First-principles data

| Formula | Space group | Case | Theory | Remark | γ_surf [J/m²] |
|---|---|---|---|---|---|
| RbAgS3(001) | C2/c, No. 15 | 10.5-Å-thick slab | r2SCAN+SOC | doubtful: it includes the strain energy of another functional's geometry | 0.14 |
| Sc2Ge2Se5(010) | Cm, No. 8 | 10.9-Å-thick slab | HISS | doubtful: it includes the strain energy of another functional's geometry | 0.18 |
| Hf5NbRu6(001) | Immm, No. 71 | 6.8-Å-thick slab | DFT-PBEsol | - | 2.42 |
| ZrCu3(0001) | P6_3/mmc, No. 194 | 8.4-Å-thick slab | DFT-HSE06 | doubtful: it includes the strain energy of another functional's geometry | 1.70 |